First-principles data

| formula | space group | case | functional | remark | highest-frequency Γ mode without LO–TO splitting [cm^-1] |
|---|---|---|---|---|---|
| tetragonal AgCu5 | #123 | under 20 GPa | PBEsol | without LO-TO splitting | 308 |
| hexagonal PtAg5 | #189 | - | EAM (force field) | without LO-TO splitting | 182 |
| CsAgSnCl6 | P312 | - | PET-OMat-S (machine-learned potential) | without LO-TO splitting | 273 |
| MgMn3SeSTe2 | Pm | - | r2SCAN | not the ground state; without LO-TO splitting | 302 |
| trigonal Ni2In2Sb | #164 | - | HSE06 | without LO-TO splitting | 171 |
| rhombohedral ZnRhF6 | #148 | - | PBEsol | without LO-TO splitting | 598 |
| monoclinic AgAu2TeSe3I | #8 | uniaxial strain ε = -1.5% along [001] | r2SCAN | without LO-TO splitting | 220 |
| cubic Pt2CuAl | #225 | - | HSE06 | without LO-TO splitting | 272 |